First-principles data

With r2SCAN, we obtain for OZr3 (R32, no. 155) a shear modulus of elasticity of 67 GPa and a Young's modulus of 173 GPa.
Calculations on a (112)-oriented surface of nickel sulfate (NiSO4) (Cmcm, no. 63) with r²SCAN+U+rVV10 yield a valence band maximum below the vacuum level of 7.9 eV.